Within HISS, a-Al$_{2}$O$_{3}$/a-In$_{3}$GaZn$_{2}$O$_{8}$ interface with a nearby oxygen vacancy (5.2 Å into the amorphous Al2O3 from interface 1, total charge +2, reaction: H in the O vacancy + H on a nearby anion → the vacancy + H2) (remark: one path at one site in one model; an end point may not be fully relaxed; may include a change elsewhere in the stack; not checked against measurements) is found to have a barrier height for the reverse reaction of 1.26 eV.

A C atom (bonded to H and 2 C; C-C 1.35 to 1.49 Å; one of 2 alike) of gaseous cyclopentadiene (CpH) (isolated-molecule calculation) was studied in RPBE ΔSCF on r2SCAN+rVV10 geometries, where its C 1s ionization potential (IP, relative to vacuum, aligned to one experimental line) equals 289.97 eV and its shift in C 1s core ionisation energy relative to carbon attached to 4 H in CH$_{4}$ gas equals -0.87 eV.

The etch step (*C)3SiF + HF(g) → (*C)2SiF2 + *CH (HF breaking the Si-C back bond) on 4H-SiC(0001), with one F on each top Si atom (0.98 nm² cell) was studied in r2SCAN+rVV10 (remark: on the hexagonally stacked one of this polytype's two terraces), where its HOMO level of the slab before the etch step (E$_{vac}$ = 0) equals -8.52 eV, its energy of the lowest unoccupied state of the initial slab, referenced to vacuum equals -5.74 eV and its μ$_{⊥}$(TS) − μ$_{⊥}$(initial surface) per cell, positive toward the vacuum equals 0.06 e Å.

titanium-doped Hf$_{0.5}$Zr$_{0.5}$O$_{2}$ in the polar Pca2_1 phase, Ti on 6.25% of cation sites ((001) film, +1% biaxial strain, Hf$_{15}$Zr$_{15}$Ti$_{2}$O$_{64}$ SQS cell, homogeneous polarization switching with polar and spacer layers interchanged) was studied in HSE06 on r2SCAN+rVV10 geometries (remark: not checked against measurements; may be too low, as this method's own top may lie elsewhere), where its ΔE$_{sw}$ (switching barrier) equals 16.6 meV per formula unit.

Within CCSD(T)//ωB97X-D3(BJ), dissociative electron attachment to gas-phase MoBr$_{2}$(CO) yielding Br⁻ and MoBr(CO) (remark: not checked against measurements) is found to have a thermodynamic threshold (T = 0 K) of -0.33 eV.

Si–N bond scission by water in the aqueous phase for silicon oxynitride modeled as the Si(NHSiH$_{3}$)(OSiH$_{3}$)(OH)-NHSiH$_{3}$ cluster (3 additional explicit water molecules, pure water, associative mechanism) was studied in ωB97M-V/C-PCM//B3LYP-D4 (remark: this method missed its lab check; the change with temperature is unreliable; ωB97M-V's Si-N barriers are far below those from measured etch rates), where its log10 of the Eyring rate constant per bond (s⁻¹) in pure water at 80 °C equals -2.8 and its log10 of the Eyring rate constant per bond (s⁻¹) in pure water at 160 °C equals -2.0.

An O atom (neighbours In at 2.08 Å (which has 5 O), In at 2.28 Å (6 O), In at 2.32 Å (6 O), In at 2.52 Å (6 O)) in non-crystalline In$_{2}$O$_{3}$ (quenched, defect-free, sample ID 2, 1 eV broadening applied, energy calibrant: measured ZnO peak) was studied in LAK with a full core hole on r2SCAN geometries (remark: such values missed their lab check; a learned potential made the glass), where its photon energy at which the O K-edge absorption cross section first reaches 0.25 Mb equals 530.77 eV, its O K-edge XAS centroid (528–548 eV) equals 537.70 eV and its O K-edge XAS peak position (only peak) equals 534.7 eV.

Fluorine incorporated on the oxygen sublattice (F$_{\mathrm{O}}$) in monoclinic hafnium oxide (charge 0, spin 1/2, on the O site with 3 Hf at a mean 2.08 Å, about C1 symmetry, nucleus: Hf with 7 O at 2.04 to 2.26 Å, 5.66 Å from the atom with the most spin) was studied in HSE06 (remark: hardly checked against measurements for such a metal; the orbital term is left out, and may be large; the isotropic part lacks core polarization), where its isotropic hyperfine coupling constant of ¹⁷⁷Hf equals 17.5 MHz and its ¹⁷⁷Hf anisotropic hyperfine parameter b (A∥ = a + 2b) equals -0.43 MHz.

Within r²SCAN, the hydrogen–oxygen complex (H$_{\mathrm{i}}$–O$_{\mathrm{i}}$) in alpha-quartz silica (lowest formation energy configuration for each q) (remark: not checked against measurements) is found to have an Ω$_{rel}$ at q = 0 of 19.1 Å3.

cerium-doped HfO$_{2}$ in the polar Pca2_1 phase, Ce on 6.25% of cation sites ((111) film with ε$_{xx}$ = ε$_{yy}$ = +3% in the film plane, one quasirandom Hf$_{30}$Ce$_{2}$O$_{64}$ supercell, monodomain, index 1 for the long axis, index 3 for the polarization direction relative to fluorite) was studied in r2SCAN+rVV10, where its frozen-ion elastic constant C33 equals 420 GPa.

Within PBEsol, diffusion of the W$_{\mathrm{Au}}$-V$_{\mathrm{Au}}$ complex in cubic gold (Fm-3m) (path: the lowest for long-range travel) (remark: this method missed its lab check) is found to have a migration volume (positive if pressure raises the barrier) of 3.9 Å3, a strain derivative of the migration barrier for biaxial strain in the (111) plane (tensile positive), minimum over orientations of -45 meV/%, a strain derivative of the migration barrier for biaxial strain in the (111) plane (tensile positive), maximum over orientations of -8 meV/%, a min. dE_m/dε over orientations (uniaxial stress ∥ [100], tensile ε > 0) of -75 meV/% and a maximum strain derivative of the migration barrier over orientations, uniaxial stress along [100] (tensile strain positive) of 33 meV/%.

the reaction Mo(CH2CHCH2)(Cp)* → Mo(CH2CHCH2)* + (Cp)* on Mo(321) was studied in harmonic transition-state theory on r2SCAN+rVV10//rev-vdW-DF2 (remark: the same calculation in rev-vdW-DF2 missed its lab check on barriers; the barrier may be too low, as DFT didn't follow the whole path; the barrier may be far too high, as the path may not begin at the reactant's lowest pose), where its base-10 logarithm of the forward reaction rate constant in s⁻¹ at 200 °C equals 2.1, its base-10 logarithm of the forward reaction rate constant in s⁻¹ at 300 °C equals 4.2, its base-10 logarithm of the forward reaction rate constant in s⁻¹ at 400 °C equals 5.6 and its log10 k$_{b}$ (s⁻¹ per site, unit coverages) at 300 °C equals 1.6.